When the point defect H_N in GaN (charge-neutral defect, H relaxed from the lattice site to an interstitial-like position next to a vacancy) is calculated with HSE06 hybrid DFT (remark: from a small supercell, whose images affect the defect strongly), the interatomic distance from H to each of its 2 nearest Ga among the neighbours of H and of its original site is 1.68 Å, the H–Ga bond-stretching force constant k (2 closest Ga among the neighbours of H and of its original site) is 3.7 eV/Å², the interatomic distance from H to each of its 4 nearest N among the neighbours of H and of its original site is 2.55 Å, the H–N bond-stretching force constant k (4 closest N among the neighbours of H and of its original site) is 2.5 eV/Å², the d(H–Ga) for the 3rd closest Ga neighboring H or its starting site is 2.70 Å and the H–Ga stretching force constant for the 3rd nearest Ga among the neighbors of H and of its initial site is 0.5 eV/Å².